DFT results

rev-vdW-DF2 run on zincblende SnGe(110) surface, 8.8 Å film, hydrogen-capped finished: ionisation energy = 4.68 eV
DFT-PBEsol run on MgSnN2 (R3m), (11-20) surface, 3.4 Å film finished: ionisation energy = 5.42 eV
DFT-PBE run on bromargyrite (silver bromide), (001) surface, 8.8 Å film finished: ionisation energy = 5.49 eV; vs experiment: AgBr (Fm-3m): ionisation energy = 6 eV (p-type)
DFT-PBE run on ZnInAlO4(11-20) surface (R3m), 8.2 Å film finished: ionisation energy = 6.05 eV
DFT (LDA) run on Hf3TiS8 (P-3m1), two-dimensional (2D) nanosheet, 2 layers finished: ionisation energy = 6.34 eV
HSE06@PBE run on ε-GaTe (P-6m2), sheet, 2 layers (remark: doubtful) finished: ionisation energy = 5.07 eV; vs experiment: GaTe (C2/m): ionisation energy = 4.95 eV
HSE06@PBE run on wurtzite zinc selenide(10-10) surface, 3.4 Å film finished: ionisation energy = 6.39 eV; vs experiment: ZnSe (phase not stated): ionisation energy = 6.82 eV (photothreshold)
r2SCAN+D4 run on InAlN2 (R-3m), (11-20) surface, 9.2 Å film finished: ionisation energy = 4.61 eV
DFT-PBEsol run on SrCaSbI(110) surface (P4/mmm), 9.9 Å film finished: ionisation energy = 3.54 eV
DFT-PBEsol run on zincblende magnesium selenide(110) surface (F-43m), 4.2 Å film finished: ionisation energy = 6.47 eV
HSE06@PBE run on AlBN2, (11-20) thin film, about 9 Å thick ({110} on the underlying cubic axes) finished: ionisation energy = 5.97 eV
DFT-PBEsol run on Ga6Se3Te2S, two-dimensional (2D) nanosheet (remark: doubtful) finished: ionisation energy = 5.58 eV
r2SCAN+D3(BJ) run on CdI2-type MgI2 (P-3m1), sheet, 1 layer finished: ionisation energy = 6.67 eV
PBE+D3 run on CdHgZnS3(010) surface (Cm), 8.1 Å film finished: ionisation energy = 5.76 eV
DFT (LDA) run on Sc2InN3 (C2/m), (100) surface, 9.5 Å film finished: ionisation energy = 4.47 eV
DFT (LDA) run on Ga2Al2SiO8 (C2/m), (001) surface, 14.9 Å film finished: ionisation energy = 7.01 eV
PBE+D3(BJ) run on Mg3ZnO4(010) surface (C2/m), 6.0 Å film finished: ionisation energy = 4.79 eV
revPBE+D3(BJ) run on Sb2Cl3I3 (P31m), sheet, 2 layers (remark: doubtful) finished: ionisation energy = 6.57 eV
PW91 run on HgGeSe2 (Pmn21), (100) surface, 9.8 Å film finished: ionisation energy = 5.26 eV
PBE+D3(BJ) run on MoSeTe (Pm), two-dimensional (2D) nanosheet, 2 layers (remark: doubtful) finished: ionisation energy = 4.89 eV
DFT-PBE run on Na3BiO4(100) surface (I-42m), 7.9 Å film finished: ionisation energy = 5.87 eV
r2SCAN+D3(BJ) run on SiO2 (silica) (P2_1), (100) surface, 13.0 Å film finished: ionisation energy = 7.15 eV; vs experiment: SiO2 (amorphous): ionisation energy = 9.4 eV
rVV10 run on Bi3SbTe6 (Cm), two-dimensional (2D) nanosheet, 2 layers (remark: doubtful) finished: ionisation energy = 5.21 eV
DFT-PBEsol run on Li2SnN2(10-11) surface (P-3m1), 10.1 Å film finished: ionisation energy = 3.94 eV
DFT-PBE run on Ga4AlAs5 (Cm), (010) surface, 4.1 Å film finished: ionisation energy = 5.33 eV
HSE06@PBE run on ZnO (zinc oxide), (10-10) thin film, about 11 Å thick, with Cd for the outermost Zn finished: ionisation energy = 6.52 eV
PBE0@PBE run on ZrO2 (zirconia) (Pca2_1), (100) surface, 8.0 Å film finished: ionisation energy = 8.75 eV
DFT-PBEsol run on AlN (aluminum nitride), (10-10) thin film, about 8 Å thick finished: ionisation energy = 5.71 eV
DFT-r2SCAN run on CsLuS2 (R-3m), (11-20) surface, 4.0 Å film finished: ionisation energy = 5.20 eV
DFT-HSE06 run on CsHClF (Ima2), (010) surface, 10.3 Å film finished: ionisation energy = 7.63 eV
DFT-r2SCAN run on ZrSiC2 (P63mc), (10-10) surface, 5.7 Å film finished: ionisation energy = 2.94 eV
r2SCAN+rVV10 run on BP, (110) film, about 11 Å thick finished: ionisation energy = 5.79 eV